Calculated properties

reaction Ru(tmm)(CO)3* → Ru(tmm)(CO)2* + CO* on Ru(10-15) precovered with 2.4 tmm per nm², 1.69 nm² cell, tmm: trimethylenemethane
functional: rev-vdW-DF2
Ru-O separation at the saddle point for the dissociating bond: 2.46 Å
TS imaginary mode frequency with a frozen slab (absolute value): 101 cm^-1
q<sub>Bader</sub>(ads) at the TS: -1.59 e
change in forward activation energy on including zero-point energy: -0.01 eV